{"formula": "B1 PbTe", "case": "+0.75% [110] uniaxial strain", "xc": "N12", "energy relative to the unstrained cell [meV/atom]": 0.240, "uniaxial stress, positive in tension [GPa]": 0.342}
{"formula": "CuHg₂InTe₄", "sg": "Cm, monoclinic", "case": "biaxial ε∥ = +2.4%, (010) plane", "xc": "PBEsol", "energy relative to the unstrained cell [meV/atom]": 8.406, "mean in-plane stress, positive in tension [GPa]": 1.751}
{"formula": "Sc2InGaO6", "sg": "P-3m1", "case": "-1% uniaxial strain along [0001]", "xc": "SG4", "energy relative to the unstrained cell [meV/atom]": 0.981, "uniaxial stress, positive in tension [GPa]": -2.300}
{"formula": "Mn₄ScTi", "sg": "F4̄3m, cubic", "case": "biaxially strained by -3% in the (111) plane, cell otherwise fixed", "xc": "PET-OMat-S (machine-learned potential)", "energy relative to the unstrained cell [meV/atom]": 29.92, "mean in-plane stress, positive in tension [GPa]": -13.23}
{"formula": "Ag₂O₃", "sg": "Fdd2, orthorhombic", "case": "biaxial ε∥ = -2%, (100) plane", "xc": "MACE-MPA-0 (machine-learned potential)", "energy relative to the unstrained cell [meV/atom]": 3.470, "mean in-plane stress, positive in tension [GPa]": -2.137}
{"formula": "Heusler AlCo₂Nb", "sg": "Fm3̄m, cubic", "case": "[001], [110] shear strain component = +1.5%", "xc": "PET-OMat-S (machine-learned potential)", "energy relative to the unstrained cell [meV/atom]": 1.005, "shear stress [GPa]": 1.612}
{"formula": "AlIrRhZn", "sg": "F4̄3m, cubic", "case": "biaxially strained by -2.4% in the (110) plane, cell otherwise fixed", "xc": "SevenNet-l3i5 (machine-learned potential)", "energy relative to the unstrained cell [meV/atom]": 24.27, "mean in-plane stress, positive in tension [GPa]": -12.71}
{"formula": "LaAgOSe", "sg": "P4/nmm", "case": "-1% uniaxial strain along [001]", "xc": "r²SCAN+D3(BJ)-ATM", "energy relative to the unstrained cell [meV/atom]": 0.390, "uniaxial stress, positive in tension [GPa]": -0.626}